Simulation summary

| formula | symmetry | case | functional | remark | result |
|---|---|---|---|---|---|
| In₃Al₄P₄As₃ | R3m, No. 160 | external pressure of 4.5 GPa | hybrid DFT (HSE06) | - | lattice parameter along the a axis 3.975 Å; lattice parameter c 68.74 Å; ρ 4.242 g/cm^3; average nearest-neighbor distance 2.413 Å; distance from phosphorus to the closest atom in its first coordination shell 2.338 Å; maximum distance from P to its first-shell neighbors 2.508 Å |
| silane (SiH₄) | C2/c, No. 15 | external pressure of 8 GPa | HSE06+D3 | doubtful: two programs disagree under rev-vdW-DF2 | mean atomic volume 7.8 Å³/atom |